1. amorphous In-Ga-Zn oxide (In:Ga:Zn = 2:1:3), Ga atom (bonded to 5 O; to 4 O without the defect; 3.65 Å from the defect) at interstitial H (charge -1; as H on metal; nearest metals Zn at 1.6 Å, Zn at 1.7 Å, Ga at 2.5 Å, Zn at 2.5 Å and Ga at 3.0 Å): DFT (r2SCAN) (remark: not checked against measurements; a learned potential made the glass; usually not the lowest form at this charge; without the cell's charged background, about 0.2 eV higher per unit of positive charge; with the core hole its sign may differ) initial-state Ga 1s binding-energy shift (relative to its element's mean in the defect-free film) -0.13 eV, initial-state Ga 1s binding-energy shift (relative to the same atom without the defect) -0.39 eV
2. monoclinic HfO2 [P21/c], Sn on Hf's site next to W on Hf's site, charge +2: DFT (r2SCAN) (remark: such values missed their lab check, which had only other elements) initial-state Hf 4f binding-energy shift from the perfect crystal (one atom 3.2 Å from the defect's centre) 0.60 eV, initial-state Hf 4f binding-energy shift from the perfect crystal (one atom 4.4 Å from the defect's centre) 0.24 eV
3. alpha-gallium nitride, bismuth incorporated on the gallium sublattice, charge +2: DFT (PBEsol) (remark: from a small supercell, whose images affect the defect strongly) distance from Bi to N (the 3 nearest N) 2.11 Å, stretching force constant between Bi and N (the 3 nearest N) 13.3 eV/Å², distance from Bi to N (the 4th nearest N) 2.12 Å, stretching force constant between Bi and N (the 4th nearest N) 12.1 eV/Å²
4. clean InSb(110), neutral Be atom on In's site, 1.80 nm² cell: HSE06-D3(BJ)//r²SCAN+rVV10 (remark: r2SCAN+rVV10 missed its lab check; its electronic state is in doubt) segregation energy from the sixth atomic layer to the top atomic layer (negative if favourable) 0.29 eV, segregation energy from the sixth atomic layer to the second atomic layer (negative if favourable) 0.09 eV, segregation energy from the sixth atomic layer to the third atomic layer (negative if favourable) -0.02 eV, segregation energy from the sixth atomic layer to the fourth atomic layer (negative if favourable) -0.02 eV
5. amorphous oxide with a metal composition of In:Ga:Zn = 3:1:1, In atom (bonded to 6 O; 2.72 Å from the defect) at interstitial H (charge +1; as a hydroxyl; nearest metals In at 2.5 Å, Ga at 2.6 Å, In at 2.7 Å, In at 2.7 Å and In at 2.7 Å): HSE06 on r²SCAN geometries (remark: such values missed their lab check, which had only other elements; a learned potential made the glass) quadrupole coupling C_Q of ¹¹⁵In 183 MHz
6. CuAu-type In₀.₅Ga₀.₅As, interstitial platinum diffusion, an ordered alloy, path: the lowest for long-range travel, charge 0: DFT (r2SCAN) (remark: a rival form or path lies close; not checked against measurements) lowest principal value of the saddle's elastic dipole less the ground state's orientation average (positive if it expands the crystal) -4.2 eV, middle principal value of the saddle's elastic dipole less the ground state's orientation average (positive if it expands the crystal) -0.4 eV, highest principal value of the saddle's elastic dipole less the ground state's orientation average (positive if it expands the crystal) 3.7 eV
7. the gas-phase abstraction Al(CH3CH(CH3)O)(CH3)2 + O → Al(CH3CH(CH3)O)(CH2)(CH3) + OH: PBE0-D3(BJ)//ωB97X-D3(BJ) reaction enthalpy at 298 K -20.0 kJ/mol
8. the gas-phase abstraction Rh(MeCp)(chd) + O → Rh(cyclo[C(CH2)CHCHCHCH])(chd) + OH, chd: 1,3-cyclohexadiene: r²SCAN-D4//ωB97X-D3(BJ) (remark: the same calculation in ωB97M-V missed its lab check on transition metals' reaction enthalpies) reaction enthalpy at 298 K -75.0 kJ/mol
9. reactant complex of the gas-phase reaction Hf(MeCp)2(CH3)2 + HOSiH2OSiH2OH → Hf(OSiH2OSiH2OH)(MeCp)2(CH3) + CH4, singlet; path: direct proton transfer from the second OH; second reactant: a molecular model of a pair of neighbouring silanols; surface modeled: silica: r²SCAN-D4//ωB97X-D3(BJ) (remark: not checked against measurements) enthalpy at 298 K relative to the separated reactants -28.0 kJ/mol
10. one N atom interacting with a free-standing 1H-WS₂ monolayer containing one V_S on its top face, where it lands from above: r²SCAN+rVV10 harmonic wavenumber of the guest with the sheet held still (highest mode) 602 cm-1, harmonic wavenumber of the guest with the sheet held still (2nd highest mode) 575 cm-1, harmonic wavenumber of the guest with the sheet held still (3rd highest mode) 574 cm-1
11. amorphous In-Ga-Zn oxide (In:Ga:Zn = 10:1:1), Ga atom (with a share of the trapped electrons; neighbours O at 1.87, 1.88 and 1.89 Å; nearest metal In at 2.76 Å; 1.61 Å from the defect) at an O vacancy with one H 2.5 Å away (charge -1; as H on metal; the missing O was bonded to 2 In and 1 Ga; the metals nearest to the vacant site are In at 1.4 Å, Ga at 1.6 Å, In at 2.2 Å, In at 3.2 Å and In at 3.5 Å): DFT (r2SCAN) (remark: not checked against measurements; a learned potential made the glass; metals trap two of the electrons, and in HSE06 such forms are almost never as stable as charge +1; without the cell's charged background, about 0.2 eV higher per unit of positive charge; with the core hole its sign may differ) initial-state Ga 1s binding-energy shift (relative to its element's mean in the defect-free film) 0.59 eV, initial-state Ga 1s binding-energy shift (relative to the same atom without the defect) 0.55 eV
12. C_i near the Al₂O₃/4H-SiC(0001) interface, 1.1 Å into the amorphous Al2O3 from interface 1, the Si face, (0001), of 4H-SiC against Al2O3, bonded to 1 Al + 2 O at charge +2, bonded to 3 Al + 1 O at charge -2: TASK (remark: one site in one model; includes a wider rearrangement of the stack; its depth differs with its charge; the same calculation in HSE06 missed its lab check) effective correlation energy U (charge 0) 0.85 eV
13. hydrogen-terminated Ge(110) surface, reaction GeCl4(g) + H* → GeCl3* + HCl(g) (exchange with a surface group; the two bonds swap partners) at a surface Ge atom, 1.36 nm² cell: transition-state theory on RPBE//r²SCAN+rVV10 (remark: not checked against measurements) log10 of the rate of crossing the barrier in s⁻¹ (from the gas at 1 Torr, per free site, 300 °C) -20.2, log10 of the rate of crossing the barrier in s⁻¹ (from the gas at 1 Torr, per free site, 400 °C) -16.7, log10 of the rate of crossing the barrier in s⁻¹ (from the gas at 1 Torr, per free site, 500 °C) -14.1
14. amorphous oxide with a metal composition of In:Ga:Zn = 1:4:1, Zn atom (bonded to 4 O; 3.10 Å from the defect) at interstitial H (charge -1; as H on metal; nearest metals In at 1.9 Å, Ga at 1.9 Å, Zn at 2.6 Å, Ga at 2.8 Å and Zn at 3.1 Å): DFT (r2SCAN) (remark: such values missed their lab check; a learned potential made the glass; usually not the lowest form at this charge; includes a lasting rearrangement of the glass) quadrupole coupling C_Q of ⁶⁷Zn 16.5 MHz, field-gradient asymmetry η 0.47
15. OH-capped 4H-SiC(0001), one OH per top-layer Si atom, reaction O-H* + Ti(NMe2)4 → O-Ti(NMe2)3* + HNMe2 (first ligand exchange), 0.98 nm² cell: rev-vdW-DF2//r²SCAN+rVV10 (remark: r2SCAN+rVV10 missed its lab check on barriers; includes a rearrangement after desorption; on the hexagonally stacked one of this polytype's two terraces) overall barrier (largest rise from any state to a later one, desorption included) 0.17 eV
16. α-cristobalite SiO₂(101) slab with 4.9 single Si–OH groups per square nanometer of surface, reaction Zr-O-H* + TiCl4 → Zr-O-TiCl3* + HCl (next cycle's ligand exchange; following O-H* + ZrCl4 → O-ZrCl3* + HCl and then O-ZrCl3* + H2O → O-ZrCl2(OH)* + HCl and then O-ZrCl2(OH)* + H2O → O-ZrCl(OH)2* + HCl and then O-ZrCl(OH)2* + H2O → O-Zr(OH)3* + HCl; the grafted Zr is bonded to one O and one OH of the surface), 1.63 nm² cell: RPBE//r²SCAN+rVV10 (remark: not checked against measurements) adsorption energy before reaction (negative if bound) -0.33 eV, reaction energy (from the separated reactants to the separated products, at the best site found) 0.08 eV
17. surface-hydroxylated anatase TiO₂(001) (4.7 OH_t/nm²), O atom (bonded to C and Hf) of intact adsorbed Hf(OMe)4, coverage 0.78 per nm²: PBEsol ΔSCF on r²SCAN+rVV10 geometries (remark: its lab check passed, but had no case like this; the real surface's full reconstruction is left out) core-level O 1s binding energy (from the vacuum level of the adsorbate-free surface, calibrated to one measured line) 537.05 eV, core-level O 1s binding-energy shift (relative to the substrate's own line) 1.36 eV
18. solid ScF₃ [Pm-3m], etch reaction ScF3(s) + 2 CH3SH(g) → ScF(SCH3)2(g) + 2 HF(g): RPBE//r²SCAN+rVV10 (remark: only r2SCAN+rVV10 has a lab check's verdict) overall reaction energy per atom removed 4.39 eV
19. the reaction Ru(PhEt)(chd)* → Ru(cyclo[C(CH2CH2)CHCHCHCHCH])(chd)* + H* on Ru(10-15) precovered with 5.9 CO per nm², 1.69 nm² cell, PhEt: ethylbenzene, chd: 1,3-cyclohexadiene: harmonic transition-state theory on RPBE//rev-vdW-DF2 (remark: a bond is so stretched that an adsorbate may be little more than its pieces; an adsorbate's ring lies on the surface, and has nearly left its metal; may be too fast, as any rise to the separated fragments isn't counted; the reactant is unbound in this method, so this means little) log10 of the forward rate constant in s⁻¹ (200 °C) 2.6, log10 of the forward rate constant in s⁻¹ (300 °C) 4.3, log10 of the forward rate constant in s⁻¹ (400 °C) 5.6
20. copper (Cu) [Fm3̄m, #225], cleavage through a sheet of Mg on Cu sites in the (100) plane, 3.92 Mg per nm² or 1 per 4 primitive cells of the plane, neutral cell, cut between atomic planes 1.79 Å apart: r²SCAN+rVV10 on r²SCAN geometries (remark: not checked against measurements) change in the rigid work of separation per Mg atom (from the pure crystal's) -0.51 eV, peak traction (in rigid separation, estimated at r2SCAN's peak opening) 22.7 GPa, relative change in the peak traction (from the pure crystal's, estimated at r2SCAN's peak opening) -10.0 %
21. BAs [F-43m], N on As's site at the As core of the 90° Shockley partial, Burgers vector 1/6⟨112⟩, line along ⟨110⟩, glide plane (111), core structure: glide set, with the double-period reconstruction, one defect per 13.5 Å of line: dielectric-dependent r²SCAN hybrid on r²SCAN geometries (remark: the same calculation in r2SCAN missed its lab check in Si; includes the potential of a charged line, which depends on the cell) binding energy to the dislocation (positive if they attract, Fermi level 46% of the way up the gap, charge -2 at the core and 0 in the bulk) 2.83 eV
22. P21/c-phase Hf₀.₅Zr₀.₅O₂ with 6.25% of the cation sites taken by Al and 3.12% of the anion sites taken by Cl, stress-free, one quasi-random Hf15Zr15Al2O62Cl2 cell: hybrid DFT (HSE06) mean static permittivity (at fixed strain) 18.3, lowest principal static permittivity (at fixed strain) 15.9, middle principal static permittivity (at fixed strain) 18.9, highest principal static permittivity (at fixed strain) 20.2
23. AlN(101̄0) (clean surface), surface N atom (bonded to 3 Al, and to Hf of the adsorbate; 0.2 Å above the adsorbate-free surface's top heavy atom) beside reacted Hf(NEtMe)4 (split into C9H24HfN3 (on Al and N) and C3H8N (on Al)), coverage 0.59 per nm²: r²SCAN ΔSCF on r²SCAN+rVV10 geometries (remark: its lab check passed, but had no case like this; other products may be lower) core-level N 1s binding energy (from the vacuum level of the adsorbate-free surface, calibrated to one measured line) 401.19 eV, core-level N 1s binding-energy shift (relative to the substrate's own line) 0.08 eV, initial-state part of the N 1s shift (relative to the substrate's own line) 0.37 eV, final-state (screening) part of the N 1s shift (relative to the substrate's own line) -0.29 eV
24. cubic yttrium oxide, aluminum incorporated on the yttrium sublattice paired with zirconium incorporated on the yttrium sublattice, charge 0, spin 1/2, on the Y site with 6 O at a mean 2.28 Å and the Y site with 6 O at a mean 2.28 Å, about C1 symmetry, nucleus: Y with 6 O at 2.22 to 2.46 Å, 3.79 Å from the atom with the most spin: PBEsol on HSE06 geometries net spin on the atom (in its Voronoi cell) 0.165 electrons